crystal & symmetry & case & functional & valence band maximum below the vacuum level [eV] \\
\hline
CaCO3 & P-1, No. 2 & (001) surface plane & DFT-r2SCAN & 6.28 \\